Within PBEsol on HSE06 geometries, Ru on Zn's site in wurtzite ZnO [P63mc] (charge 0, spin 2, about Cs symmetry, nucleus: Zn with 4 O at 1.96 to 1.97 Å, 3.15 Å from the atom with the most spin, mean of 2 alike) (remark: the isotropic part lacks core polarization) is found to have a ⁶⁷Zn Fermi contact parameter a of -0.55 MHz and a ⁶⁷Zn anisotropic hyperfine constant b (A∥ = a + 2b) of -0.33 MHz.
zinc blende GaN with Zn on 37.5% of the cation sites and W on 12.5% of the cation sites (stress-free, one quasi-random Ga24Zn18W6N48 cell) was studied in r2SCAN meta-GGA (remark: the same calculation in HSE06 missed its lab check), where its computed bandgap energy (counting any defect levels) equals 0.81 eV.
A Fe atom occupying a Ga lattice site complexed with a F atom occupying an O lattice site in monoclinic Ga$_{2}$O$_{3}$ (lowest-energy structure taken separately for each charge) was studied in HSE06 hybrid DFT (remark: the supercell may bias an open shell's anisotropy; not checked against measurements), where its formation energy change ΔE$_{form}$ of the defect in charge state 0 for a -1.5% hydrostatic change in cell volume equals 95 meV, its formation energy change ΔE$_{form}$ of the defect in charge state 0 for a +1.5% hydrostatic change in cell volume equals -96 meV, its change in defect formation energy at -2% biaxial strain in the (001) plane for charge state 0 equals 187 meV, its change in defect formation energy at +2% biaxial strain in the (001) plane for charge state 0 equals -211 meV, its change in defect formation energy at -1% strain under uniaxial stress along [100], charge state 0 equals 9 meV and its change in defect formation energy at +1% strain under uniaxial stress along [100], charge state 0 equals -9 meV.
The reaction Al(CF3COO)* + F* + CF3COOH(g) → Al(CF3COO)2* + HF(g) at a top Al atom (originally bonded to 5 F) on 5-fold site of α-AlF$_{3}$(01$\bar{1}$2) (periodic surface cell, 1.92 nm² in area) was studied in ωB97M-V//r2SCAN+rVV10 (remark: not checked against measurements; a state may be metastable), where its reaction energy of ligand uptake equals 0.19 eV.
Within transition-state theory on PBEsol, a single Bi adatom at a B step (with a triangular microfacet) of Pt(111) (remark: the same calculation in r2SCAN+rVV10 missed its lab check on barriers; the prefactor is assumed, and may be tenfold off) is found to have a step-edge exchange rate per path for adatom descent at 25 °C of 0.19 s⁻¹, a step-edge exchange rate per path for adatom descent at 100 °C of 75 s⁻¹, a step-edge exchange rate per path for adatom descent at 250 °C of 70000 s⁻¹ and a step-edge exchange rate per path for adatom descent at 400 °C of 3.1e+06 s⁻¹.
SiH$_{2}$I/NiSi$_{2}$(111) (Si termination, PF$_{3}$ precoverage 1.7 nm⁻²) (slab area 1.15 × 10⁻¹⁴ cm² per cell) was studied in rev-vdW-DF2 (remark: this method missed its lab check on clean surfaces; an adsorbed state may be short-lived), where its formation energy relative to SiH$_{4}$(g), HI(g) and H$_{2}$(g) equals -1.69 eV and its shift in adsorption energy vs. the clean surface (positive if weaker) equals -0.13 eV.
Within r2SCAN meta-GGA, W substituting for Ni at the Σ3 (112)[1-10] symmetric tilt grain boundary in CsCl-type NiAl (substituting on the most open Ni site, one solute atom per 0.80 nm²) (remark: not checked against measurements) is found to have an impurity segregation energy with respect to a substitutional lattice site in bulk NiAl (negative if bound) of -0.47 eV.
Within HSE06 ΔSCF on r2SCAN+rVV10 geometries, a C atom (in C4H10GaO3; bonded to 3 H and C) of the adsorbed product of the step O-GaEt2* + O3 → O-GaEt(CH2CH2-OOOH)* (earlier: GaEt3 binds at O-H and loses Et as C2H6) on α-cristobalite SiO$_{2}$(101) surface with 4.9 single silanol groups per nm² (coverage 0.61 × 10¹⁴ cm⁻²) (remark: not checked against measurements; the product may have lower forms) is found to have a C 1s BE shift from TEGa vapor (reference atom: C bonded to 3 H and C) of -0.13 eV.
the gas-phase abstraction Ti(CH3CH(CH3)O)4 + H → Ti(CH3CH(CH3)O)3(CH3C(CH3)O) + H2 was studied in PW6B95-D3(BJ)//ωB97X-D3(BJ) (remark: the same calculation in ωB97M-V missed its lab check on activation energies), where its enthalpy of the doublet transition state relative to the separated reactants at 298 K equals -1.4 kJ/mol.
interstitial fluorine in low-density amorphous InGaZnO$_{4}$ (5.53 g/cm³) (averaged across sites) was studied in DD-PBE0 + transition-state theory with r2SCAN prefactors (remark: a learned potential made the glass; not checked against measurements; a lower hop is often missed; one hop doesn't show how mobile it is), where its log10 of the F hopping rate in s⁻¹ over the lowest barrier, charge state -1, at 100 °C equals -2.2, its log10 of the F hopping rate in s⁻¹ over the lowest barrier, charge state -1, at 250 °C equals 2.1 and its log10 of the F hopping rate in s⁻¹ over the lowest barrier, charge state -1, at 400 °C equals 4.5.
A Cu interstitial defect in diamond cubic Si [No. 227] (charge 0, spin 1/2, about Td symmetry, nucleus: Cu with 10 Si at 2.42 to 2.76 Å, part of the defect and with the most spin) was studied in HSE06 hybrid DFT (remark: transition-metal guests' couplings missed their lab check; probably depends on the cell's size), where its ⁶³Cu isotropic hyperfine constant equals 1445 MHz and its dipolar ⁶³Cu hyperfine coupling A$_{dip}$ (A∥ = A$_{iso}$ + 2A_dip) equals 0.00 MHz.
Within rev-vdW-DF2, atomic H adsorbed on Si-terminated CoSi2(111) precovered with 0.7 iPr-dad per nm² (1.49 nm² cell, iPr-dad: 1,4-diisopropyl-1,4-diazabutadiene) (remark: this method missed its lab check on clean surfaces; the clean surface's cell may differ in width) is found to have a shift in adsorption energy vs. the clean surface (positive if weaker) of 0.02 eV.
the reaction CoCp(CO)2(g) + 5 HCOOH(g) → Co(s) + 12 CO(g) + 15/2 H2(g) was studied in r2SCAN+rVV10//rev-vdW-DF2 (remark: this method missed its lab check, putting depositions too far uphill), where its ZPE-uncorrected reaction energy (electronic energies only) equals 14.36 eV, its reaction free energy at 200 °C with each gas at 1 bar equals 3.27 eV, its reaction free energy at 300 °C with each gas at 1 bar equals 1.40 eV and its reaction free energy at 400 °C with each gas at 1 bar equals -0.48 eV.
Within GGA-PBEsol, C diffusion along the coincidence interface of Cu(111) with Ru(0001) (matched at 13:12 surface cells, rotated by 16.1°, Ru strained by -2.7% and -2.7%) (remark: the same calculation in r2SCAN missed its lab check; an idealized interface; metastable, as the host can rebuild around the defect) is found to have a ΔE$_{seg}$ (reference: most stable solute site in bulk Cu, negative = segregation favored) of -1.98 eV.
a single Mg adatom on Ti(0001) was studied in GGA-PBEsol (remark: the program warned about an electronic state), where its adatom–Ti bond length (shortest) at the most stable site equals 2.54 Å, its height h at the preferred adsorption site, above the top atom of the clean surface equals 2.20 Å and its absolute Hirshfeld spin moment of the adatom at its most stable site equals 0.00 Bohr magnetons.
Within ωB97M-V//ωB97X-D3(BJ), the gas-phase reaction MoOCl4 + Si(OOH)(OSiH3)3 → Mo(OOSi(OSiH3)3)(OH)Cl4 (second reactant: a molecular model of a hydroperoxide; surface modeled: silica) (remark: not checked against measurements; the new group bends back onto the metal, which a surface may not allow) is found to have an enthalpy of reaction at 298 K of 28.9 kJ/mol.
An Al atom (in C4H10AlO; bonded to O and C, and to 2 N and 2 Ti of the surface) of the adsorbed product of the step AlMe2(OiPr) → AlMe(OiPr)* + Me* on bare TiN(100) (coverage 0.86 per nm²) was studied in r2SCAN+rVV10 (remark: the program warned about the relaxation's electronic state; the product may have lower forms), where its d_Al-O equals 1.73 Å, its d_Al-C equals 1.95 Å, its closest Al–N contact distance to the surface equals 1.99 Å, its longest Al–N bond length to the surface equals 2.06 Å, its closest Al–Ti contact distance to the surface equals 2.51 Å and its longest Al–Ti bond length to the surface equals 2.52 Å.
Within PBE0-D3(BJ)/SMD//B3LYP-D4, the aqueous oxidation of the Ge-Si bond of Ge(OH)F2-SiH3 (a cluster model of SiGe) by peracetic acid (3 further explicit waters, etchant at 1 mol/L, multistep oxidation) (remark: this method missed its lab check; no saddle was found, so a constrained structure stands in for it) is found to have a Gibbs energy of the first transition state relative to the separated reactants (Si-O forms, Ge-Si breaks and 2 H transfers, 25 °C) of 32.0 kJ/mol.
Within HSE06 on r2SCAN geometries, a Zn atom (bonded to 5 O; to 4 O without the defect; 3.71 Å from the defect) at an O vacancy with one H 3.0 Å away (charge -1; as H on metal; the missing O was bonded to 1 In and 3 Zn; the metals nearest to the vacant site are Zn at 1.4 Å, Zn at 1.5 Å, In at 2.1 Å, Zn at 2.5 Å and Zn at 3.2 Å) in amorphous In-Zn oxide (In:Zn = 1:3) (remark: such values missed their lab check; a learned potential made the glass; it may ionize in a larger cell; metals trap two of the electrons, and in HSE06 such forms are almost never as stable as charge +1) is found to have a C_Q(⁶⁷Zn) of -18.6 MHz.
A free-standing 0.63 nm thick (10-11) film of Re [No. 194] (6-atomic-layer slab, Re termination on both sides, each cut 0.35 Å above the adjacent layer, 300 K, current ∥ [11$\bar{2}$$\bar{3}$]) was studied in r2SCAN meta-GGA (remark: not checked against measurements), where its G$_{ball}$/W equals 6.90 G₀/nm, its ballistic electrical conductance divided by cross-section area equals 0.846 ×10¹⁵ S/m², its specific ballistic conductance (G/A) divided by its bulk value equals 0.606 and its conductivity ratio σ/σ$_{bulk}$ assuming equal, constant relaxation times equals 0.254.
Within HSE06+D3(BJ)//r2SCAN+rVV10, a 4-atom Pd cluster on β-Si3N4(10-10) with 4.5 NH2 and 4.5 NH per nm² (lowest form found, unreacted with the surface) (remark: the same calculation in r2SCAN+rVV10 missed its lab check; may include a change of the surface itself) is found to have an energy gain per atom on clustering of isolated adatoms (positive if clustering is favorable) of 0.57 eV.
SiH$_{2}$I$_{2}$ + SiF$_{4}$ → SiHFI$_{2}$ + SiHF$_{3}$ (gas-phase ligand exchange) was studied in PBE0-D3(BJ)//ωB97X-D3(BJ) (remark: not checked against measurements), where its H(TS) − H(separated reactants) at 298 K on the singlet (S = 0) surface equals 163.9 kJ/mol.
A Si-vacancy complex in diamond-cubic Ge [No. 227] (M$_{tot}$ = 1 μ_B at q = -1, M$_{tot}$ = 2 μ_B at q = -2) was studied in HISS (remark: the spin is unsure; the pair isn't bound at some charges; this method missed its lab check), where its double acceptor level (-/2-) above E$_{v}$ equals 0.46 eV and its double acceptor level (-/2-) below E$_{c}$ equals 0.60 eV.
Within rev-vdW-DF2, an ordered monolayer of the phosphonic acid C10H6F17O3P (R-PO(OH)2 → RPO3H* + ½ H2, R = 1H,1H,2H,2H-perfluorodecyl) on bare Al(111) (2.42 molecules per nm², 1 per cell) (remark: this kind of calculation missed its lab check) is found to have an adlayer thickness from the outermost atom of the uncoated surface to that of the adsorbates, disregarding hydrogen of 11.6 Å.